Calculated properties

crystal	system	theory	remark	E_ads (negative for stable adsorption) [eV]
O2 adsorbed on α-quartz SiO2(0001) with 9.7 geminal silanols per nm²	coverage 0.70 per nm², intact	r²SCAN+rVV10 in VASP	this method missed its lab check	-0.16
aniline adsorbed on Si(100)-(2×1), with one Cl on each dimer atom	coverage 0.85 per nm², intact	RPA@PBEsol//r²SCAN+rVV10	not checked against measurements	-0.29